First-principles data

| Formula | Space group | System | Theory | Remark | Result |
|---|---|---|---|---|---|
| YScIn2N4 | P-1 | - | DFT-LDA | doubtful | directional harmonic mean hole mass ⟨1/m_h*⟩⁻¹ 0.587 m_e |
| In2AlPSb2 | Cm, monoclinic | under biaxial strain of -0.8% in the (001) plane | GGA-PBE | - | cell volume per atom 30 Å3/atom |
| Ga5AlBi6 | P3m1, trigonal | - | PET-OMAD-S (machine-learned potential) | - | lowest zone-center optical phonon frequency (negative if imaginary) 18.51 1/cm |
| TaZrN2 | P3m1, trigonal | at p = 6 GPa | GGA-PBE | - | average DOS within approximately ±0.2 eV of the Fermi level 0.719 states/eV per atom; average Fermi velocity 2.898 10⁵ m/s |
| In2PSb | P-4m2 | +3.6% shear strain between [100] and [001] | GGA-PBEsol | - | lowest zone-center optical phonon frequency (negative if imaginary) 44.05 1/cm |
| Hf5CuSn3 | P63/mcm, hexagonal | uniaxially strained by -1.2% along [0001] | PET-MAD-S 1.6 (machine-learned potential) | - | cell volume per atom 20 Å3/atom |
| SrI2 | Fm-3m | - | GGA-PBE | - | Poisson's ratio (Voigt–Reuss–Hill average) 0.357; polycrystalline longitudinal sound velocity 2.674 km s⁻¹; polycrystalline transverse sound velocity 1.261 km s⁻¹; Debye temperature (elastic) 120.0 K |
| LiSbTe2 | R-3m, rhombohedral | (0001) plane strained biaxially by -3%, remaining dimensions unchanged | GGA-PBE | - | calculated minimum direct band gap 0.855 eV |